First-principles data

Within DFT-LDA, Pd$_3$Sn (space group P$\bar{6}$m2) ((0001) plane strained biaxially by +2.4%) is found to have a length of lattice vector a of 3.076 Å, a lattice constant c of 8.076 Å, a D$_{calc}$ of 10.99 g/cc, a mean NN distance of 2.672 Å, a minimum first-shell coordination distance d$_{min}$ of Pd of 2.654 Å and a maximum distance from Pd to its first-shell neighbors of 3.076 Å.

NbSiC2 (space group P3m1) was studied in DFT (PBE), where its length of lattice vector a equals 3.217 Å, its lattice constant c equals 5.540 Å, its D$_{calc}$ equals 4.850 g/cc and its mean NN distance equals 1.966 Å.